Calculated properties

Ta₅Ga [Cmmm] was studied in r²SCAN, where its mean Bader basin volume (Ta) equals 17.5 Å³ and its mean Bader basin volume (Ga) equals 17.2 Å³.

Within r²SCAN, Au₅In₂Ge [P1] is found to have a mean Bader basin volume (Au) of 21.0 Å³, a mean Bader basin volume (In) of 18.1 Å³ and a mean Bader basin volume (Ge) of 16.7 Å³.

Within r²SCAN, Mo2Fe3Ni [P63/mmc] is found to have a mean Bader basin volume (Mo) of 15.0 Å³, a mean Bader basin volume (Fe) of 11.1 Å³ and a mean Bader basin volume (Ni) of 11.8 Å³.

Within r²SCAN, CsLaTe₃O₈ [P1̄] is found to have a mean Bader basin volume (Cs) of 36.8 Å³, a mean Bader basin volume (La) of 19.0 Å³, a mean Bader basin volume (Te) of 17.8 Å³ and a mean Bader basin volume (O) of 16.4 Å³.

Within r2SCAN+rVV10, Mn₂PtSe₆ [C2/m] is found to have a mean Bader basin volume (Mn) of 10.2 Å³, a mean Bader basin volume (Pt) of 17.2 Å³ and a mean Bader basin volume (Se) of 26.8 Å³.

Mg₃MnPd₆ [P2₁/m] was studied in r²SCAN, where its mean Bader basin volume (Mg) equals 5.4 Å³, its mean Bader basin volume (Mn) equals 11.5 Å³ and its mean Bader basin volume (Pd) equals 21.0 Å³.

Co₂FeGe [P4/mmm] was studied in r²SCAN, where its mean Bader basin volume (Co) equals 11.5 Å³, its mean Bader basin volume (Fe) equals 10.7 Å³ and its mean Bader basin volume (Ge) equals 13.4 Å³.

Within r²SCAN, Co3PdAl4 [P4/mmm] is found to have a mean Bader basin volume (Co) of 18.3 Å³, a mean Bader basin volume (Pd) of 20.4 Å³ and a mean Bader basin volume (Al) of 5.5 Å³.

Within r²SCAN, RhIr₂Ga₈ [C2/m] is found to have a mean Bader basin volume (Rh) of 18.4 Å³, a mean Bader basin volume (Ir) of 21.5 Å³ and a mean Bader basin volume (Ga) of 15.0 Å³.

α-quartz-type GaAsO4 [P3121] was studied in r²SCAN, where its mean Bader basin volume (Ga) equals 8.7 Å³, its mean Bader basin volume (As) equals 7.5 Å³ and its mean Bader basin volume (O) equals 16.6 Å³.

Within r2SCAN+rVV10, Sr₆PN₂Cl₃ [C2/m] is found to have a mean Bader basin volume (Sr) of 19.3 Å³, a mean Bader basin volume (P) of 38.1 Å³, a mean Bader basin volume (N) of 23.2 Å³ and a mean Bader basin volume (Cl) of 33.0 Å³.

Within r²SCAN, Cr₅Rh₆Ga [Immm] is found to have a mean Bader basin volume (Cr) of 10.3 Å³, a mean Bader basin volume (Rh) of 16.7 Å³ and a mean Bader basin volume (Ga) of 11.3 Å³.

Within r²SCAN, Sr₈MgIn₂ [Immm] is found to have a mean Bader basin volume (Sr) of 29.6 Å³, a mean Bader basin volume (Mg) of 73.6 Å³ and a mean Bader basin volume (In) of 75.0 Å³.

K₂Co(C₂O₄)₂·6H₂O [P2₁/c] was studied in r2SCAN+U+rVV10, where its mean Bader basin volume (K) equals 19.7 Å³, its mean Bader basin volume (Co) equals 9.5 Å³, its mean Bader basin volume (H) equals 1.8 Å³, its mean Bader basin volume (C) equals 4.4 Å³ and its mean Bader basin volume (O) equals 16.9 Å³.

Ca₄Mg₃Ir₂ [C2/m] was studied in r²SCAN, where its mean Bader basin volume (Ca) equals 18.8 Å³, its mean Bader basin volume (Mg) equals 20.2 Å³ and its mean Bader basin volume (Ir) equals 50.2 Å³.

AgAuSn2Se4 [Fmm2] was studied in r2SCAN+rVV10, where its mean Bader basin volume (Ag) equals 23.3 Å³, its mean Bader basin volume (Au) equals 26.3 Å³, its mean Bader basin volume (Sn) equals 24.1 Å³ and its mean Bader basin volume (Se) equals 29.6 Å³.